Calculated properties

We ran HSE06 hybrid DFT on the beryllium-magnesium pair (BeC–MgC) in cubic carbon in Fd-3m (charge +1, spin 1/2, about Cs symmetry, nucleus: C with 3 C at 1.47 to 1.51 Å and 1 Mg at 2.06 Å, 2.84 Å from the atom with the most spin) and found that its principal ¹³C hyperfine coupling constant of smallest magnitude is 4.69 MHz, its A(¹³C) principal value (second largest in magnitude) is 5.96 MHz, its ¹³C hyperfine principal value Azz (largest in magnitude) is -50.8 MHz and its core-polarization contribution to the ¹³C isotropic hyperfine coupling constant is 22.2 MHz.